Calculated properties

Crystal & Space group & Theory & Energy of mixing from In5GaPSb5 and In5GaPAs5 in the Cm structure [meV/atom] \\
\hline
In₅GaPSb₂As₃ & Cm & PBE & 10.31 \\